First-principles data

compound; space group; functional; remark; limiting barrier from GaAs by HSE06 [eV]; barrier for electrons from GaAs by HSE06 at the most stable face [eV]
HfGe2O6(1 0 0) surface; C2/c, monoclinic; band alignment (HSE06, as a correction to r2SCAN+rVV10); about 0.7 eV more on a face of like energy; 0.57; 0.57